Calculated properties

| Crystal | Symmetry | System | Method | Electron-phonon coupling λ in r2SCAN, with any correction for spin-orbit coupling |
|---|---|---|---|---|
| OTiV₃ | P4/mmm | spin-orbit: if heavy | linear response in r2SCAN | 0.48 |
| Cu₆Mg₄P₆Rh | Im-3m | spin-orbit: if heavy | linear response in r2SCAN | 0.44 |